We ran PBE+D3(BJ) on AuBiPF in No. 156 and found that its atomic volume is 22.7 Å³/atom.
We ran SevenNet-0 (machine-learned potential) on antiperovskite Cr3GaN (-3.6% biaxial strain in the (001) plane) and found that its atomic volume is 10.8 Å³/atom.